First-principles data

When the (001) facet of Mn2SiO5 [C2/c, monoclinic] is calculated with DFT-r2SCAN, the ionisation energy is 7.38 eV.

We ran r2SCAN+rVV10 on the (0001) facet of HfSnSe3 [R-3, rhombohedral] and found that its ionisation energy is 4.56 eV.

We ran r2SCAN+rVV10 on the (121) facet of Li3GaBi2 [Ibam, orthorhombic] and found that its ionisation energy is 3.79 eV.

We ran DFT-r2SCAN on the (001) facet of NaLiHgO2 [P4/nmm, tetragonal] and found that its ionisation energy is 4.03 eV.